Compound  Space group  Case  Theory  Result
Sr2(O2)F2  C2/m  H in an interstitial position (H_{i})  r2SCAN+rVV10, against HSE06's band edges  defect's deepest level, from the nearer band edge 2.05 eV; defect's acceptor level, above the valence-band top 2.05 eV; formation energy of interstitial H⁺ at the valence-band top -0.16 eV
Dy2Ir2Sn  P4/mbm  (100) surface plane  r²SCAN  surface energy 1.33 J/m2